First-principles data

Crystal, Space group, Case, Method, Result
WMoN2, "P-3m1, no. 164", under uniaxial strain of +1.5% in the [0001] direction, PET-OMat-S (machine-learned potential), strain energy 4.764 meV atom⁻¹; stress along the uniaxial loading direction (positive for tension) 9.514 GPa
Cu2PbGeSe4, "I-4, no. 82", "(001) biaxial strain, ε = -4.5%", PET-OMAD-S (machine-learned potential), strain energy 13.91 meV atom⁻¹; ⟨σ∥⟩ (tension positive) -2.079 GPa